Calculated properties

r²SCAN+rVV10 with HSE06 band edges run on F-43m GaP(100) grown on Pca21 Bi2MoO6(100) finished: valence band lineup (GaP measured from Bi2MoO6) = 2.63 eV, conduction band lineup (GaP measured from Bi2MoO6) = 1.80 eV